formula, space group, method, result
Nb3TiMo4, P4/mmm, DFT (PBEsol), bulk modulus B 220 GPa
Fe7Ni, Im-3m, DFT (r2SCAN), calculated band gap 0.0 eV